Calculations on a sheet of Al3BP4 with GGA-PBEsol yield an electron affinity χ of 3.94 eV.
With HSE06@PBE, we obtain for the (001) SnSe₂ surface (#227) (8.3 Å thin film) an electron affinity χ of 5.16 eV. Measurements on SnSe2 (P-3m1) find an electron affinity of 5.18 eV (n-type).
Calculations on a freestanding sheet of In₃GaSe₄ (#8) (2 layers thick) with PBEsol+D3(BJ) (remark: doubtful) yield an electron affinity χ of 4.75 eV.
With DFT-LDA, we obtain for a freestanding sheet of 1T-PtSSe (2 layers thick) (remark: doubtful) an electron affinity χ of 4.59 eV.
With r2SCAN meta-GGA, we obtain for the (010) Ge₃Si surface (#44) (slab thickness 19.6 Å, H-passivated) an electron affinity χ of 3.73 eV.
Calculations on a freestanding sheet of Hf₂Sn₂TeS₃Se₄ with GGA-PBEsol yield an electron affinity χ of 5.79 eV.
With HSE06@PBE, we obtain for the (010) surface of InGa2N3 (Imm2) (10.0 Å film) an electron affinity χ of 4.89 eV.
With PBE0@PBE, we obtain for a freestanding sheet of AlPN₂ (#12) (1L nanosheet) an electron affinity χ of 3.38 eV.
With DFT-LDA, we obtain for the (110) GeSiO₄ surface (#109) (6.5 Å thin film) an electron affinity χ of 5.83 eV.
Calculations on a freestanding sheet of SnPt₂S₆ (#12) (1L nanosheet) with r²SCAN+D3(BJ) yield an electron affinity χ of 4.69 eV.
Calculations on a freestanding sheet of BiSb₃Te₆ (#6) (1L nanosheet) with RPBE+D3 yield an electron affinity χ of 4.10 eV.
Calculations on the (001) YNbO₄ surface (#13) (7.9 Å thin film) with PBE0@PBE yield an electron affinity χ of 2.45 eV.
With AM05, we obtain for the (110) Lu₂Si₂O₇ surface (#12) (5.3 Å thin film) an electron affinity χ of 2.57 eV.
Calculations on the (100) ZrTiO₄ surface (#119) (7.8 Å thin film) with HSE06 hybrid DFT yield an electron affinity χ of 3.16 eV.
With GGA-PBE, we obtain for the (010) surface of Al4P2AsSb (Cm) (10.1 Å film) an electron affinity χ of 4.52 eV.
With PBE0@PBE, we obtain for the (11-20) AuAgI₂ surface (#160) (9.1 Å thin film) (remark: doubtful: the cells may differ in a second way, such as a distortion that only some of them made, so their differences needn't come from the stated change) an electron affinity χ of 3.27 eV.
With RPBE, we obtain for the (110) Li₄NH surface (#88) (5.1 Å thin film) an electron affinity χ of 1.34 eV.
Calculations on a freestanding sheet of Ge₂SiH (Cl substitution at the outermost H sites) with GGA-PBEsol yield an electron affinity χ of 5.13 eV.
With r2SCAN meta-GGA, we obtain for the (001) tetragonal MgF₂ surface (4.6 Å thin film) an electron affinity χ of 1.44 eV.
With r2SCAN meta-GGA, we obtain for a sheet of GeS an electron affinity χ of 3.30 eV.
With GGA-PBEsol, we obtain for the (11-20) In₃NAs₂ surface (#156) (4.0 Å thin film) an electron affinity χ of 3.84 eV.
With PBE0@PBE, we obtain for a freestanding sheet of hexagonal GaS (1L nanosheet) an electron affinity χ of 3.15 eV.
With DFT-LDA, we obtain for a (110) slab of ZnSe (thickness ≈ 8 Å, O substituted for the outermost Se) an electron affinity χ of 5.31 eV.
Calculations on a freestanding sheet of tolbachite (CuCl₂) (3 layers thick) with PBE+D3(BJ) yield an electron affinity χ of 6.49 eV.
With optB88-vdW, we obtain for a freestanding sheet of W₂Mo₃S₃Se₇ (#8) (1L nanosheet) (remark: doubtful) an electron affinity χ of 4.10 eV.
With PBE0@PBE, we obtain for the (010) In₂AlGaP₄ surface (#8) (8.1 Å thin film) an electron affinity χ of 3.45 eV.
With PBE0@PBE, we obtain for the (100) BaCdAsF surface (#129) (8.8 Å thin film) an electron affinity χ of 2.05 eV.
With GGA-PBEsol, we obtain for a sheet of ZnSnI6 an electron affinity χ of 5.22 eV.
Calculations on a freestanding sheet of Si₄H (Br substitution at the outermost H sites) with GGA-PBE yield an electron affinity χ of 4.48 eV.
Calculations on a freestanding sheet of SnPtSe₄ (#13) (1L nanosheet) with r²SCAN+rVV10 yield an electron affinity χ of 4.60 eV.
Calculations on a (100) slab of Ga₂O₃ (≈12-Å-thick layer) with HSE06@PBE yield an electron affinity χ of 4.42 eV.
With DFT-LDA, we obtain for a freestanding sheet of WMoS₄ (#51) (2 layers thick) an electron affinity χ of 4.46 eV.